The Li_i–Ti_Hf center in monoclinic hafnium oxide (P21/c) (charge -1, spin 1, about C1 symmetry, nucleus: Hf with 7 O at 2.06 to 2.25 Å, 3.53 Å from the atom with the most spin) was studied in HSE06 (remark: hardly checked against measurements for such a metal; the isotropic part lacks core polarization), where its A_iso(¹⁷⁷Hf) equals 3.83 MHz and its axial part (A∥ − A_iso)/2 of the ¹⁷⁷Hf hyperfine tensor equals -0.10 MHz.

W on Ga's site with added H near the interface of amorphous Al2O3 on β-Ga2O3(-201) (7.0 Å on the β-Ga2O3 side of interface 1) was studied in HSE06 (remark: one site in one model; the passivant doesn't stay bonded at the defect; its depth differs with its charge), where its net spin moment, q = +1 equals 3 μB and its maximum Hirshfeld spin moment on a single atom (W), charge state +1 equals 2.36 μB.

Be on Ga's site next to Ca on Ga's site in wurtzite GaN (P63mc) (net spin 1 μB at charge +1 and 0 μB at charge 0) was studied in r2SCAN (remark: one charge would lose its carrier to a band; such energies were too low in their lab check), where its vertical optical emission energy, conduction band to defect, charge +1 before capture equals 1.50 eV and its E_abs for hole photoemission to the valence band from q = +1 (vertical) equals 0.87 eV.

An O atom (bonded to 3 Ga; 3.52 Å from the defect) at interstitial H (charge -1; as a hydroxyl; nearest metals Ga at 2.2 Å, Ga at 2.3 Å, In at 2.7 Å, Ga at 3.3 Å and Ga at 3.6 Å) in amorphous oxide of In and Ga in the atomic ratio 1:5 was studied in HSE06 on r2SCAN geometries (remark: such values missed their lab check; a learned potential made the glass; the structure isn't a minimum in HSE06; it may ionize in a larger cell; metals trap two of the electrons, and in HSE06 such forms are almost never as stable as charge +1), where its C_Q(¹⁷O) equals 4.12 MHz.

Within r2SCAN, interstitial H near the interface of SiO2 on 4H-SiC(11-20) (1.8 Å into the amorphous SiO2 from interface 1, bonded to 1 O at charge +1, bonded to 1 O at charge -1) (remark: one site in one model; shallow levels aren't counted; its rebonding leaves an atom further out short of a bond; the defect moves or rebonds away from this site; the H stays a proton, with its electrons on the stack's own atoms; its depth differs with its charge) is found to have a stable charge state at the VBM of 4H-SiC of 1 e and a stable defect charge in the n-type limit (E_F = E_CBM) of 4H-SiC of -1 e.

a single Mo adatom at a B step (with a triangular microfacet) of fcc Co(111) was studied in transition-state theory on r2SCAN+rVV10 with RPBE's prefactor (remark: this method missed its lab check on barriers; the adatom is metastable, as it's lower once it enters or rearranges the surface; functionals disagree on its spin), where its hop-over (roll-over) step-descent rate per path at 25 °C equals 140 s⁻¹, its hop-over (roll-over) step-descent rate per path at 100 °C equals 18000 s⁻¹, its hop-over (roll-over) step-descent rate per path at 250 °C equals 4.6e+06 s⁻¹ and its hop-over (roll-over) step-descent rate per path at 400 °C equals 9.9e+07 s⁻¹.

An O atom (of a hydroxyl; neighbours Zn at 2.07 Å (which has 5 O), In at 2.25 Å (6 O), In at 2.31 Å (6 O); H at 0.969 Å; 0.97 Å from the defect) at interstitial H (charge -1; as a hydroxyl; nearest metals Zn at 2.4 Å, In at 2.5 Å, Zn at 2.7 Å, In at 2.8 Å and In at 3.0 Å) in amorphous In-Ga-Zn oxide (In:Ga:Zn = 4:1:1) was studied in r2SCAN ΔSCF (remark: a learned potential made the glass; it may ionize in a larger cell; metals trap two of the electrons, and in HSE06 such forms are almost never as stable as charge +1; without the cell's charged background, about 0.2 eV higher per unit of positive charge), where its O 1s core-level binding energy shift relative to the O average in the defect-free film equals 1.21 eV.

S replacing Co at the coincident-site interface formed by Si-terminated CoSi2(111) and N-terminated WC-type TaN(0001) (one impurity atom per 0.86 nm², near-coincidence match of 7:12 surface cells, in-plane rotation 10.9°, misfit accommodated by straining TaN -2.2% and -2.2%) was studied in PBEsol (remark: not checked against measurements; an idealized interface, with no sites tried inside the TaN; a lower structure may exist; the clean interface may be only metastable), where its minimum segregation energy over all sites, relative to a substitutional site in bulk CoSi2 (negative if bound) equals -0.96 eV.

An O atom (bonded to 1 In and 2 Ga; 3.14 Å from the defect) at an O vacancy with one H 3.4 Å away (charge +1; as H on metal; the missing O was bonded to 1 In and 3 Ga; the metals nearest to the vacant site are Ga at 1.8 Å, Ga at 2.0 Å, Ga at 2.2 Å, In at 2.7 Å and Ga at 3.3 Å) in amorphous oxide of In and Ga in the atomic ratio 1:2 was studied in LAK on r2SCAN geometries (remark: such values missed their lab check; a learned potential made the glass), where its C_Q(¹⁷O) equals 5.15 MHz.

Within harmonic transition-state theory on optB88-vdW//rev-vdW-DF2, the reaction H2* → 2 H* on Ni-terminated δ-Ni2Si(100) (axes b < a < c) precovered with 13.4 Si per nm² (1.05 nm² cell) (remark: the same calculation in rev-vdW-DF2 missed its lab check on clean surfaces' barriers; the surface itself rearranges) is found to have a 300 °C reverse rate constant per site at unit coverages, log10(k/s⁻¹) of -3.6.

Within r2SCAN, the Ge_Zr–Ga_Zr center in monoclinic zirconia (P21/c) (charge -1, atom: Ga with 5 O at 1.92 to 2.07 Å, part of the defect) is found to have a ground-state Bader charge of Ga of 1.96 e.

The reaction N-Ta(NtBu)(NEt2)2* + NH3 + NH3 → N-Ta(NtBu)(NH2)(NEt2)* + HNEt2 + NH3 (co-reactant's ligand exchange; following N-H* + Ta(NtBu)(NEt2)3 → N-Ta(NtBu)(NEt2)2* + HNEt2; the grafted Ta is bonded to one NH of the surface) on β-Si3N4(0001) with respective NH2 and NH surface densities of 6.0 and 6.0 nm⁻² (slab area 1.50 nm² per cell) was studied in HSE06-D3(BJ)//r2SCAN+rVV10 (remark: not checked against measurements), where its E_ads of both molecules co-adsorbed before reaction, negative when bound equals -0.82 eV, its overall reaction energy ΔE (isolated reactants → isolated products) equals 0.20 eV, its ΔE_rxn (separated reactants → separated products, best site found) equals 0.13 eV, its energy of reaction with all products still adsorbed, relative to the isolated reactants equals -0.16 eV and its combined desorption energy of both gaseous products equals 0.35 eV.

Within DD-r2SCAN, C on N's site next to a vacancy of Al in wurtzite AlN (P63mc) (net spin 0 μB at charge 0 and 1 μB at charge -1, in a metastable form at charge -1) (remark: it has rearranged away from the named sites; one charge is never the lowest (negative U); the same atoms are lower as another defect; such values missed their lab check) is found to have a vertical optical emission energy, conduction band to defect, charge 0 before capture of 1.18 eV, a vertical photoionization energy for electron emission from charge state -1 of 3.18 eV, a vertical transition energy for radiative hole capture, initial charge state -1 of 3.46 eV and an E_abs for hole photoemission to the valence band from q = 0 (vertical) of 5.46 eV.

Within ωB97X-D3(BJ), the gas-phase oxidative addition Ir(C2H4)Cp + Cl2 → Ir(C2H4)CpCl2 is found to have a change in entropy from reactants to products at 298 K and 1 bar of -157.4 J/(mol K) and a ΣZPE(products) − ΣZPE(reactants) of 12.3 kJ mol⁻¹.

Within harmonic transition-state theory on RPBE//rev-vdW-DF2, the reaction Mo((CH3)3CN)2(N(CH3)2)2* → Mo(CH3C(CH2)(CH3)N)((CH3)3CN)(N(CH3)2)2* + H* on Mo(110) precovered with 4.6 CO per nm² (1.75 nm² cell) (remark: any barrier to entering the layer is left out; may be too fast, as any rise to the separated fragments isn't counted) is found to have a log10 of the reactive sticking probability at 300 °C, assuming no blocking by the layer of -17.5.

Within TASK, indium interstitial close to the amorphous Al2O3/amorphous InGa3Zn2O8 interface (2.8 Å into the amorphous InGa3Zn2O8 from interface 1, bonded to 6 O at charge +3, bonded to 1 Ga + 3 O at charge +1) (remark: one site in one model; shallow levels aren't counted; includes a wider rearrangement of the stack) is found to have a stable charge state at the VBM of amorphous InGa3Zn2O8 of 3 e and a most stable charge state when E_F lies at the CBM of a-InGa3Zn2O8 of 1 e.